Computed values

rev-vdW-DF2//r²SCAN+rVV10 gives the reaction Hf(NMe2)4 → Hf(NMe2)3* + NMe2* (Hf(NMe2)4 = tetrakis(dimethylamido)hafnium) at a full inhibitor layer of ethanol (bound by EtOH → C2H5O* + ½ H2; 6.7 per nm²) on W(110) (clean surface) (slab cell with a surface area of 1.48 nm²) (remark: not checked against measurements; a product has no bond to the surface, and might desorb; the inhibitors move aside, over an unknown barrier) an E(adsorbed products) − E(separated reactants) of 2.31 eV.
r²SCAN+rVV10 gives a substrate-free HfO2 film 5 cation layers thick, cut parallel to the (111) plane of the non-polar Pbcn crystal (top and bottom surfaces each with 2 O swapped for as many NH per 48 Å², Miller indices of the 4.9 × 5.7 × 5.2 Å cell) (remark: not checked against measurements; it may have no barrier to the lower form; sensitive to the arrangement of H; only metastable; the k-mesh can miss a band edge) an electron affinity (E_vac − bulk EC), higher-E_vac face of 1.71 eV and a bulk-referenced electron affinity (lower-vacuum-level side) of 1.37 eV.